Calculations on a P-on-Si substitution adjacent to H at an interstitial site in 3C-SiC [F-43m] (3C polytype, charge +1, spin 1/2, about C3v symmetry, nucleus: C with 1 P at 1.77 Å and 3 Si at 1.92 Å, 1.77 Å from the atom with the most spin, mean of 3 alike) with hybrid DFT (HSE06) (remark: this charge is never the stable one) yield a ¹³C Fermi contact term a of 11.1 MHz, an axial component b of the carbon-13 hyperfine tensor (A∥ = a + 2b) of 4.44 MHz, a Voronoi spin population of the atom of 0.040 electrons, a N_s↑ − N_s↓ in the atom's PAW sphere of 0.002 electrons and a l = 1 component of the spin population in the atom's PAW sphere of 0.012 electrons.